| compound | space group | system | theory | remark | result |
|---|---|---|---|---|---|
| barium phosphide (Ba<sub>5</sub>P<sub>4</sub>) | Cmce | - | HSE06 hybrid DFT | - | computed VBM–CBM gap 1.5 eV |
| Ti<sub>4</sub>ON (100) | I4<sub>1</sub>md | - | r2SCAN meta-GGA | - | specific surface energy 2.3 J m-2 |
| BN | P6<sub>3</sub>/mmc | - | r2SCAN+rVV10 | no self-trapped carrier was found | hole self-trapping energy 0.00 eV |
| SrCeCu2Ge2 | P-3m1 | - | r2SCAN meta-GGA | the magnetic order is undecided | largest local moment 0.39 μ_B; μ<sub>0M</sub> 0.00 T; unsigned degree of spin polarisation at E<sub>F</sub> 0.00 %; E(lowest non-FM order) − E(FM) -2 meV per magnetic atom |
| Y3GaO6 | Cmc21 | (110) surface | r2SCAN meta-GGA | - | E<sub>ad</sub> (intact H<sub>2</sub>O, r2SCAN) -1.17 eV |
| actinium niobium oxide (AcNbO<sub>4</sub>) | I4<sub>1</sub>/a | (112) facet | r2SCAN meta-GGA | - | specific surface energy 1.0 J m-2 |
| pyrite-type ZnSe<sub>2</sub> | - | - | r2SCAN meta-GGA | - | density ρ 5.91 g cm⁻³; E<sub>compound</sub> − E<sub>competing</sub> phases 135 meV/atom; cohesion energy 2.61 eV per atom |
| NbGeSb | P4/nmm | - | DFT-LDA | - | bulk modulus B 144 GPa |